[SevenNet-0+D3(BJ) (machine-learned potential)] rhombohedral arsenic (As) (space group R-3m): highest zone-center phonon frequency of the computed cell = 393.5 cm⁻¹